Compound, Symmetry, Method, Result
BaZrS4, "C2/c, #15", SevenNet-l3i5 (machine-learned potential), frequency of the lowest Γ-point optical mode (negative values denote imaginary frequencies) 25.27 1/cm
La4SbP2S, "P2/m, #10", optB88-vdW, N(E) within ~0.2 eV of E_F 0.327 states/eV per atom
BaNbB4, "P6/mmm, #191", DFT-r2SCAN, frequency of the lowest Γ-point optical mode (negative values denote imaginary frequencies) 109.7 1/cm
C6H28N6S6Ge2, "P-1, #2", MACE-MPA-0 (machine-learned potential), ΔH_f -0.39 eV atom⁻¹